Q: What does PBEsol give for UTl3KO5 (space group P2/m)?
A: The net magnetization is 0.00 μB per atom.

Q: What does r2SCAN give for Mg3Pd2Hg (space group P4/mmm)?
A: The net magnetization is 0.00 μB per atom.

Task: estimate the r2SCANh result for CrVO4-type InPO4 (space group Cmcm).
Answer: net magnetization 0.00 μB per atom

Task: estimate the r2SCAN+rVV10 result for Pt5CaCsSb2 (space group P4/mmm).
Answer: net magnetization 0.00 μB per atom

Task: estimate the r2SCAN+rVV10 result for Ba2ScAgSi2 (space group P-4m2).
Answer: net magnetization 0.00 μB per atom

Q: What does r2SCAN give for V2Na4O7 (space group C2)?
A: The net magnetization is 0.00 μB per atom.

Q: What does r2SCAN give for K2VO6P (space group Cc)?
A: The net magnetization is 0.00 μB per atom.

Q: What does r2SCAN give for BaCaN4O12 (space group I-4)?
A: The net magnetization is 0.00 μB per atom.